DFT results

triclinic barium zinc pyrophosphate (BaZnP$_2$O$_7$) in P-1, Al$_{\mathrm{Zn}}$ defect, in the growth environment that most promotes this defect
functional: r2SCAN with HSE06 band edges
E$_{form}$ (E$_F$ at midgap): 0.12 eV

tetragonal BaGaAlTe$_4$ in P4/nbm, V$_{\mathrm{Ga}}$ defect
functional: r2SCAN+rVV10 with HSE06 band edges
remark: further charges may be stable
no. of unpaired e⁻ (charge +2): 1
no. of unpaired e⁻ (charge +1): 0.00
no. of unpaired e⁻ (charge -2): 1

h-BN in P63/mmc, C on N's site next to Mg on B's site
functional: HSE06
remark: shallow levels aren't counted
most positive stable charge state: 1 e

scheelite-type scandium vanadate, Sc$_{\mathrm{i}}$ defect
functional: HSE06
E(2+/3+) - E$_{VBM}$: 1.64 eV
E$_{CBM}$ - E(2+/3+): 2.34 eV
E(0/2+) - E$_{VBM}$: 2.45 eV
E$_{CBM}$ - E(0/2+): 1.53 eV

rhombohedral magnesium metastannate (MgSnO$_3$) in R3c, Nd$_{\mathrm{Mg}}$ defect, in the growth environment that most promotes this defect
functional: r2SCAN with HSE06 band edges
E$_{form}$ at the VBM (q = +1): -1.42 eV
E$_{form}$ at the VBM (q = 0): 2.68 eV

tetragonal ZrNiGa$_2$(101) surface in I4mm, outermost layer 3 Zr, subsurface 2 Ni
functional: r²SCAN
work function φ: 3.90 eV

tetragonal La$_5$Si$_4$(001) surface in P4$_1$2$_1$2, outermost layer a half-occupied layer of La, subsurface Si
functional: r²SCAN
average surface energy: 0.92 J/m²
average of the principal surface stresses (mean of both faces, tension positive): -0.4 N/m

tetragonal ordered BeTe$_{0.75}$Se$_{0.25}$ in P-4m2, V$_{\mathrm{Te}}$ defect, Wyck. 2f, x/a = 0.5, y/b = 0.5, z/c = 0.26
functional: HSE06
remark: further charges may be stable
E(+/2+) - E$_{VBM}$: 1.33 eV
E$_{CBM}$ - E(+/2+): 1.29 eV
E(0/+) - E$_{VBM}$: 1.41 eV
E$_{CBM}$ - E(0/+): 1.21 eV

orthorhombic dicobalt germanide (Co$_2$Ge) in Pnma, dilute Cu impurity
functional: r²SCAN
remark: it replaces Co
ΔH$_{soln}$ (at solute saturation): 0.18 eV
volume change ΔV: 1.8 Å³ per solute atom

X2-YSO, Zr$_{\mathrm{Y}}$ defect, 8f site at (0.14, 0.12, 0.84)
functional: HSE06
FWHM at 300 K of the luminescence from hole capture by a centre of charge 0: 0.75 eV

orthorhombic TlMo$_2$O$_2$Cl$_7$ in Pmmn
functional: HSE06
computed E$_g$ (monolayer): 2.53 eV

monoclinic Ba$_6$Ag$_3$Au in P2$_1$/m, V$_{\mathrm{Ba}}^{×}$ defect, in the barium-rich limit, 2e position at fractional coordinates 0.74, 0.25, 0.68
functional: r²SCAN
defect formation energy: 1.15 eV

monoclinic LaNb$_3$O$_9$(001) surface in P2$_1$/m, outermost layer 2 O, subsurface La, from the bulk band edges
functional: HSE06
CBM depth below vacuum: 3.28 eV

hexagonal Zr$_2$N$_2$Se in P6$_3$/mmc, Se$_{\mathrm{i}}$ defect
functional: DD-RSH-CAM
remark: further charges may be stable
E(0/2+) - E$_{VBM}$: 0.59 eV
E$_{CBM}$ - E(0/2+): 0.62 eV

cubic PrNi$_4$Cd(100) surface in F-43m, outermost layer 2 Ni, subsurface Pr
functional: r²SCAN
work function φ: 4.08 eV

monoclinic Ca$_2$Pd$_2$Sb(110) surface in C2/c, outermost layer 2 Ca, subsurface Pd
functional: r²SCAN
work function φ: 2.76 eV